Calculated properties

* LaYGaAl in F-43m, No. 216: r2SCAN 4s-projected electron count per Ga site in the occupied bands 1.2, occupied Ga 4s band centre relative to EF -6.14 eV, 4p-projected electron count per Ga site in the occupied bands 2.0, occupied Ga 4p band centre relative to EF -1.83 eV, 3p-projected electron count per Al site in the occupied bands 2.0, occupied Al 3p band centre relative to EF -1.71 eV
* La4Sn2Si in C2/m, No. 12: r2SCAN La–Si nearest-neighbor distance 3.00 Å, Sn–Sn nearest-neighbor distance 3.03 Å
* MoNiGe in Pnma, No. 62: r2SCAN computed band gap Eg 0.0 eV
* C22H18CuEr2N2O18 in P-1, No. 2: r2SCAN+rVV10 formation energy per atom -0.9 eV per atom
* AgCrHfS4 in Cm, No. 8: r2SCAN 4d-projected electron count per Ag site in the occupied bands 9.8, normalized first moment of the occupied Ag 4d projected density of states about the VBM -3.32 eV, 3d-projected electron count per Cr site in the occupied bands 4.7, normalized first moment of the occupied Cr 3d projected density of states about the VBM -2.30 eV, 5d-projected electron count per Hf site in the occupied bands 2.6, 3p-projected electron count per S site in the occupied bands 4.7
* thortveitite-type In2Ge2O7: r2SCAN elastic tensor component C11 239 GPa, elastic tensor component C12 119 GPa, elastic tensor component C13 121 GPa, elastic tensor component C22 188 GPa, elastic tensor component C23 122 GPa, elastic tensor component C33 227 GPa
* CaPb2O2Br2 in C2/m, No. 12: r2SCAN+rVV10 electron band mass 0.47 m0
* Rb6PuI8 in R-3, No. 148: r2SCAN+U volume per atom 49 Å^3/atom
* Na4InRh3O8 in R-3m, No. 166: r2SCAN shifted to the HSE06 gap ordinary refractive index at 589 nm 2.35, real part of the refractive index for E ∥ c at 589 nm 2.06
* Sr5Ca2 in C2/m, No. 12: r2SCAN magnetisation μ0M 0.036 T, P(EF) -18 %
* Cs4Na2BiP in P-6m2, No. 187: r2SCAN+rVV10 ΔE_hull 44 meV per atom, E_coh per atom 1.87 eV per atom, calculated density 4.08 g/cc, SOC-corrected formation energy -0.437 eV per atom
* fluorite-type BaCl2: r2SCAN+rVV10 electron band mass 1.00 m0